GeSiO$_{4}$ (I4$_{1}$md, tetragonal)
functional: DFT-PBE
calculated band gap: 3.07 eV

Al$_{2}$PtCo (P2$_{1}$, monoclinic)
functional: PET-OMat-S (machine-learned potential)
cell volume per atom: 13.6 Å³/atom

MoSSe, two-dimensional crystal, bilayer, parallel stacking, S over Se
functional: HSEsol
remark: doubtful
electron affinity: 3.49 eV

MoWSe$_{4}$ (P$\bar{6}$m2, hexagonal)
functional: PET-OMAD-S+D3(BJ) (machine-learned potential)
enthalpy of formation: -0.64 eV/atom

NaNbO3 (Amm2)
functional: HSE06@PBE
calculated band gap: 4.01 eV
expt.: NaNbO3 (perovskite, Pbcm): band gap = 3.3 eV

Nb$_{6}$InMg (P$\bar{4}$m2, tetragonal), (2+2) SL
functional: WC
remark: doubtful: the average over energy may be far from the value at the Fermi level itself, and can even change the other way
N(E) within ~0.4 eV of E$_{F}$: 1.293 states/eV per atom

SnSSe, sheet
functional: r2SCAN+D3(BJ)
enthalpy of formation: -0.44 eV/atom

Ag$_{2}$PtNiMo$_{4}$ (Pmm2, orthorhombic), (2+2) SL
functional: DFT-PBEsol
N(E) within ~0.4 eV of E$_{F}$: 0.748 states/eV per atom

TiSnO4 (Cmmm), 1 + 1 superlattice
functional: PBEsol+U
calculated band gap: 1.95 eV

SrTiO3 (P4mm)
functional: DFT-PBE
enthalpy of formation: -3.16 eV/atom
expt.: SrTiO3 (Pm-3m): formation enthalpy = -1680.7 kJ/mol (298 K)

Ge₄SSeTe₂ (Pm)
functional: HSE06@PBE
calculated band gap: 0.71 eV

PdNiPt$_{2}$Si$_{4}$ (Pm, monoclinic), (1+1) SL
functional: DFT-PBE
enthalpy of formation: -0.58 eV/atom

WRe3 (P-6m2)
functional: MS2
remark: doubtful: it includes the strain energy of another functional's geometry
enthalpy of formation: 0.15 eV/atom

RuRhCoNi (Pc), 2 + 2 superlattice
functional: DFT-PBEsol
average distance d$_{avg}$ from Co to the 12 nearest atoms: 2.550 angstrom
average distance d$_{avg}$ from Ni to the 12 nearest atoms: 2.556 angstrom

GaBP$_{2}$ (P3m1, trigonal)
functional: PET-OMAD-S (machine-learned potential)
enthalpy of formation: -0.16 eV/atom

Cr2Se2Te, sheet, two layers, parallel, Te over a deeper Se
functional: LDA+U
maximum site-projected spin moment: 3.272 μB

Zr$_{3}$HfC$_{4}$ (Cmmm, orthorhombic)
functional: DFT-r2SCAN
ρ: 8.034 g/cm3
average nearest-neighbour interatomic distance: 2.340 angstrom
lattice constant a: 6.637 angstrom
b-axis length: 9.387 angstrom
lattice constant c: 3.319 angstrom
average distance d$_{avg}$ from C to the 6 nearest atoms: 2.347 angstrom

Mg$_{2}$SSe (R3m, rhombohedral)
functional: DFT-PBEsol
effective mass of electrons: 0.22 m_e

SnZrSi$_{4}$C$_{2}$Ge$_{4}$ (Pmm2, orthorhombic), (2+2) SL
functional: DFT-PBE
remark: doubtful
N(E) within ~0.4 eV of E$_{F}$: 0.365 states/eV per atom

Yb2RbTlS2Se2 (R3m), 1 + 1 superlattice
functional: DFT-r2SCAN
cell volume per atom: 27.4 Å³/atom

TiZrN$_{2}$ (C2/m, monoclinic)
functional: DFT (LDA)
calculated band gap: 0.00 eV

Si$_{2}$TeS$_{3}$ (C2, monoclinic)
functional: DFT-PBE
lattice constant a: 10.45 angstrom
b-axis length: 5.749 angstrom
lattice constant c: 6.147 angstrom
ρ: 2.923 g/cm3
average nearest-neighbour interatomic distance: 2.221 angstrom
angle β between the conventional lattice vectors a and c: 120.5 degrees

bismuth(III) telluride (Bi$_{2}$Te$_{3}$), two-dimensional crystal, bilayer, parallel stacking, Te over Bi
functional: DFT-HSE06
calculated band gap: 1.05 eV

tungsten dioxide (WO$_{2}$), two-dimensional crystal, two monolayers stacked with a 180° twist, oxygen over hollow sites
functional: rev-vdW-DF2
electron affinity: 5.28 eV

FeNi2 (P-6m2)
functional: PET-OMat-S (machine-learned potential)
single-crystal elastic constant C44: 64.74 GPa
maximum zone-centre phonon frequency ω$_{max}$ of the modelled cell: 292.9 1/cm
Poisson's ratio (Hill): 0.295
v$_{L}$ (polycrystal): 5.552 km/s
S-wave velocity of the polycrystalline material: 2.994 km/s
Debye characteristic temperature from elastic data: 446.5 K

NbTiZrN$_{3}$ (P3m1, trigonal)
functional: PET-MAD-S 1.6 (machine-learned potential)
enthalpy of formation: -1.68 eV/atom

CeCu2SiGe (I4mm)
functional: DFT-r2SCAN
total magnetic moment per atom: 0.11 Bohr magnetons per atom

CdMgSeS (Pc, monoclinic), (2+2) SL
functional: DFT-PBEsol
average distance d$_{avg}$ from Se to the 4 nearest atoms: 2.594 angstrom
average distance d$_{avg}$ from S to the 4 nearest atoms: 2.494 angstrom

PtAu (Cmmm), 1 + 1 superlattice
functional: DFT-PBEsol
cell volume per atom: 16.1 Å³/atom

ZnPb4 (Ccce)
functional: DFT-PBEsol
ρ: 10.60 g/cm3
average nearest-neighbour interatomic distance: 2.916 angstrom
lattice constant a: 6.839 angstrom
b-axis length: 11.92 angstrom
lattice constant c: 6.871 angstrom
average distance d$_{avg}$ from Zn to the 8 nearest atoms: 2.956 angstrom

InBN$_{2}$ (P3m1, trigonal)
functional: GW (G0W0 from PBE)
calculated band gap: 1.60 eV

Fe6NiPt (P4/mmm), 1 + 1 superlattice
functional: PET-OMat-S (machine-learned potential)
remark: doubtful: it relaxed to a cell whose proportions differ from the given one's by over 8%
single-crystal elastic constant C44: 95.95 GPa
Poisson's ratio (Hill): 0.338
v$_{L}$ (polycrystal): 4.488 km/s
S-wave velocity of the polycrystalline material: 2.219 km/s
Debye characteristic temperature from elastic data: 321.6 K